Computed values

Formula; Symmetry; System; Functional; Minimum optical phonon frequency ω_min at the Γ point (imaginary modes negative) [cm-1]
NiNb₂; I4/mcm, No. 140; +2.4% biaxial strain in the (100) plane, other dimensions held; DFT (r2SCAN); 78.92